First-principles data

According to HSE12, Sc₃Sb₂Te (P3̄m1, #164) has a DOS within ~0.4 eV of E_F of 0.298 states/eV per atom.